DFT results

According to r²SCAN+rVV10, As$_{2}$Ga$_{4}$SSn(102) in I$\bar{4}$2m has a surface energy of 0.8 J/m2.
At the a fit to the RPA's screening (on r²SCAN's bands) level, O$_{3}$RaTi in R3m shows an inverse range of the screening of 1.46 Å⁻¹.
According to HSE06, GeO$_{6}$TeZn in P321 has an energy of formation of -1.3 eV/atom.
At the r²SCAN+rVV10 level, Lu2MgTe4 in Fd-3m shows a density of 6.30 g/cm³, an energy above competing phases of 4 meV/atom and a cohesive energy of 4.40 eV/atom.
According to derived from HSE06, and from the study of self-trapping (r²SCAN+rVV10, with the carrier's self-interaction removed), with any spin-orbit correction, erbium vanadate in I41/a (remark: 4f levels left out) has a calculated band gap, with any spin-orbit shift, less the depth of the self-trapped hole's level of 3.29 eV.
According to r2SCAN, ordered Ba$_{0.5}$Ca$_{0.5}$Ag in Pmma has a shear modulus of 12 GPa and a Young's modulus of 32 GPa.
According to PBEsol, Ge$_{2}$Zr in Cmcm has a net moment of 0.0 μB/atom.
According to G0W0 from r²SCAN, CaGeO$_{3}$ in P2$_{1}$/c has a calculated band gap by G0W0 of 6.22 eV.
According to HSE06, tetragonal OSZr in P4/nmm has a calculated least direct gap of 1.66 eV and a calculated band gap with spin-orbit coupling of 1.60 eV.
At the HSE06 level, Ca$_{3}$Ga$_{3}$Ge$_{2}$O$_{14}$Ta in P321 shows an energy of formation of -2.4 eV/atom.
According to r2SCAN, CaGa$_{3}$Ir(100) in Pm$\bar{3}$m has a surface energy of 1.2 J/m2.
At the r2SCAN level, Sm$_{2}$Te$_{3}$ in Pnma shows a shear modulus of 28 GPa and a Young's modulus of 72 GPa.
At the r²SCAN+rVV10 level, Ag$_{5}$Hg in Cmmm shows a density of 11.66 g/cm³, an energy above competing phases of -1 meV/atom, a cohesive energy of 2.77 eV/atom and a states at Fermi level of 0.26 per eV per atom.
At the r2SCAN level, B$_{2}$BiGaO$_{6}$(10$\bar{1}$) in C2 shows a surface energy of 0.9 J/m2.
At the RPBE level, FeSiY(100) in P4/nmm (slab: large) (remark: relaxed again to a c axis 8% shorter than its try's) shows an adsorption energy of O by RPBE of -2.04 eV.
According to HSE06, O$_{6}$Rb$_{2}$TeTi in Fm$\bar{3}$m has a calculated least direct gap of 2.67 eV.
According to r2SCAN, F$_{36}$FeY$_{11}$ in P1 has a shear modulus of 48 GPa and a Young's modulus of 129 GPa.
At the r2SCAN level, Cu$_{3}$La$_{4}$O$_{4}$S$_{4}$ in I$\bar{4}$2m shows a net moment of 0.0 μB/atom.
At the r²SCAN+U level, Bi$_{2}$NiO$_{6}$(110) in P4$_{2}$/mnm (remark: with the NH3 split) shows an adsorption energy of NH3 on a metal or metalloid ion of -1.67 eV.
According to r2SCAN, a neutral N vacancy in Ti2SnN in P63/mmc (N-rich) has a defect formation energy of 4.2 eV.
According to RPBE, the (10-10) surface of ZrTiAs2 in P63mc has an adsorption energy of whole N2 in RPBE of -0.21 eV.
At the r²SCAN's bands and phonons, by Fröhlich's formula level, rock-salt OSr in Fm$\bar{3}$m shows a Fröhlich coupling α of the more strongly coupled carrier, with r2SCAN's phonons of 4.3.
At the r2SCAN level, ScCo2 in Fd-3m shows a largest atomic moment of 1.53 μB, a magnetisation of 0.60 T, a size of the spin polarisation at Fermi level of 61 % and a lead of parallel spins over the best other order of 73 meV per magnetic atom.
At the r2SCAN level, AcAu$_{4}$Zn$_{6}$(20$\bar{2}$1) in P$\bar{6}$m2 shows a surface energy of 1.0 J/m2.
At the r2SCAN level, FeMnSi in Pnma shows a largest atomic moment of 3.14 μB, a magnetisation of 1.60 T, a size of the spin polarisation at Fermi level of 42 % and a lead of parallel spins over the best other order of 129 meV per magnetic atom.
According to r2SCAN, MgO$_{5}$Sn$_{2}$ in Cmcm (remark: no self-trapped carrier was found) has an electron self-trapping energy of 0.00 eV.
At the r2SCAN level, B$_{3}$CoNb(010) in Cmcm shows an adsorption energy of whole CH4 in r2SCAN of -0.07 eV.
According to r²SCAN+rVV10, Cu2CdSn3S8 in P4332 has a net moment of 0.0 μB/atom.
According to a hydrogen-like model (on r²SCAN's band mass), a P atom occupying a Ga lattice site in hexagonal GaN (remark: a hydrogen-like estimate) has a defect's donor level by HSE06, below the conduction-band bottom of 0.03 eV and a defect's deepest level by HSE06, from the nearer band edge of 0.11 eV.
At the r²SCAN+U level, ZrTi7V16O32 in I-42m shows an energy of formation of -2.7 eV/atom.
According to the study of a defect (r²SCAN, against HSE06's band edges, with one trapped carrier's self-interaction removed), a Zr atom occupying a Bi lattice site in Ba$_{2}$BiErO$_{6}$ in C2/m has a defect's formation energy in mid-gap, under the growth that favours it of 0.11 eV.
At the r²SCAN+D4 level, AgBr$_{3}$Hg in P2$_{1}$/m shows a net moment of 0.0 μB/atom.